Computed values

Formula  Symmetry  System  Method  Longitudinal elastic stiffness given to AMSET [GPa]
BaGe₂P₂  P4₂mc  temperature: 300, bands: hse06, carriers: holes, doping: 19  strained cells' stresses (r2SCAN+rVV10)  105